Simulation summary

formula	system	functional	remark	core-level C 1s binding-energy shift (relative to C bonded to H, 2 C and Ga in gaseous Ga(iPr)3) [eV]
α-cristobalite SiO2(101) with 4.9 single silanols per nm²	C atom (bonded to H, 2 C and Ga; one of 3 alike) of intact adsorbed Ga(iPr)3, coverage 0.61 per nm²	HSE06 ΔSCF on r2SCAN+rVV10 geometries	not checked against measurements	-0.66